Simulation summary

DFT (LDA) gives AsS (arsenic(II) sulfide) [No. 194] (external pressure of 4.5 GPa) (remark: doubtful: it includes the strain energy of another functional's geometry) a H − H(C2/c) of 169.5 meV/atom.